Computed values

Crystal  System  Method  Remark  Result
wurtzite AlN co-doped with Be (4.17% of cation sites) and Hf (4.17% of cation sites)  no applied stress, one quasirandom Al44Be2Hf2N48 supercell, lowest-energy route found for polarity inversion of 48 f.u., path unconstrained  LDA  not checked against measurements  polarization reversal barrier 84.6 meV per formula unit
wurtzite GaN co-doped with Mg (25% of cation sites) and Hf (25% of cation sites)  no applied stress, one quasirandom Ga24Mg12Hf12N48 supercell, lowest-energy route found for polarity inversion of 48 f.u., path unconstrained  r²SCAN+rVV10  not checked against measurements  polarization reversal barrier 71.5 meV per formula unit
wurtzite ZnO with Mg on 50% of the cation sites  (0001) film at +2% biaxial strain, one quasi-random Zn24Mg24O48 cell, lowest unconstrained path found for polarization reversal in 48 formula units  GGA-PBEsol  not checked against measurements  polarization reversal barrier 45.9 meV per formula unit
ZrO2:(Y,Nb) in the polar Pca2₁ phase, on 12.5% and 12.5% of cation sites respectively  zero stress, single Zr24Y4Nb4O64 SQS, homogeneous polarization switching via Pbcm, O ions crossing the cation planes  GGA-PBEsol  not checked against measurements  polarization reversal barrier 120.0 meV per formula unit; ΔE between final and initial polarization states, E_final − E_initial, with dopants kept on their original sites 0.5 meV per formula unit; spontaneous polarisation along c, taken as half the switched charge 66.8 μC/cm2